DFT (PBE) run on ScZn3C2 [P6/mmm], on the lattice of LaZn3C2 finished: mean distance to the nearest neighbour = 2.419 Å, mean distance from the Sc site to its 20 nearest neighbours = 3.176 Å